Computed values

alpha-Al2O3 in R-3c, Pd on Al's site, charge +1; DFT (r2SCAN); off-center displacement of Pd 0.07 Å